Simulation summary

With PBE0-D3(BJ)//ωB97X-D3(BJ), we obtain for the gas-phase reaction MoO2Br2 + B(OH)(OSiH3)2 → MoO(OB(OSiH3)2)(OH)Br2 (second reactant: a molecular model of boron's hydroxyl; surface modeled: silica) (remark: not checked against measurements) an enthalpy of reaction at 298 K of -3.1 kJ mol⁻¹. Calculations on a vacancy on the oxygen sublattice neighboring the hydrogen interstitial in InGaZnO4 (IGZO) [P2/m] (ordered-cation cell, O site, neighbours 1 Ga + 3 In, d_avg = 2.15 Å, M = 0 μB (q = +3), M = 1 μB (q = +2), metastable at q = +2) with r²SCAN (remark: one charge is never the lowest (negative U); the pair isn't bound at some charges; such energies were too low in their lab check) yield a vertical electron photoionization energy of the defect in charge state +2 of 1.01 eV and a vertical luminescence energy for valence-band hole capture, initial defect charge +2 of 0.78 eV. With r²SCAN, we obtain for the hydrogen interstitial in TaN (tantalum mononitride) [P-62m] (energetically preferred site, H with 4 Ta and 6 N neighbors, referenced to H2 gas) (remark: not checked against measurements) a solution energy without ZPE correction of 0.88 eV and an E_sol (with ZPE) of 0.99 eV. With HSE06 on r2SCAN geometries, we obtain for an O atom (bonded to 2 In and 2 Zn; 3.30 Å from the defect) (the lower in coupling of 2 such) at interstitial H (charge -1; as a hydroxyl; nearest metals In at 2.3 Å, In at 2.7 Å, Zn at 2.8 Å, In at 2.8 Å and Zn at 3.0 Å) in amorphous ternary oxide containing indium and zinc in a mole ratio of 1 to 1 (remark: such values missed their lab check; a learned potential made the glass; it may ionize in a larger cell; metals trap two of the electrons, and in HSE06 such forms are almost never as stable as charge +1; includes a lasting rearrangement of the glass) a ¹⁷O NMR quadrupolar coupling parameter C_Q of -1.68 MHz.